Task: estimate the r2SCAN meta-GGA result for apatite-type Ca₅V₃O₁₂Cl.
Answer: modulus of elasticity in shear 34.7 GPa, E 90.0 GPa, Poisson ratio (ν) 0.30, crystal density 3.22 g/cm3, hydrostatic bulk modulus 71.7 GPa and universal anisotropy index A^U 0.11

Task: estimate the r2SCAN meta-GGA result for Y₂CuGa (P2₁/m).
Answer: stiffness coefficient c44 56.7 GPa, stiffness coefficient c55 25.9 GPa, stiffness coefficient c66 57.6 GPa, stiffness coefficient c15 5.6 GPa, stiffness coefficient c25 -2.4 GPa and stiffness coefficient c35 -7.9 GPa